Computed values

| Formula | Case | Theory | Remark | Result |
|---|---|---|---|---|
| the reaction CH3CH2OH* → CH3CH2O* + H* on Rh(111) precovered with 1.9 (EtCp) per nm² | 1.57 nm² cell | r2SCAN+rVV10//rev-vdW-DF2 | the same calculation in rev-vdW-DF2 missed its lab check on clean surfaces' barriers; the slab's lower magnetic state isn't used | barrier height from the adsorbed reactant to the transition state 0.58 eV; reverse activation barrier from the separately adsorbed products 0.88 eV |
| NH2N(ads) → NHN(ads) + H(ads) on the Ir(100) surface | - | rev-vdW-DF2 | this method missed its lab check | barrier height from the adsorbed reactant to the transition state 0.82 eV |